First-principles data

Compound & System & Theory & Remark & Energy relative to the start at s = 5.07 Å [meV per 5-atom cell] \\
\hline
α-In$_2$Se$_3$-type monolayer of In$_2$Se$_2$Te (Se-In-Se-In-Te from the bottom) & polar form: 4-fold metal down, uniform switching, fixed cell, starting 4-fold down and 6-fold up, s = path length over all atoms & r²SCAN+rVV10 & not checked against measurements; rough, as the gap is nearly or fully closed & -1.9 \\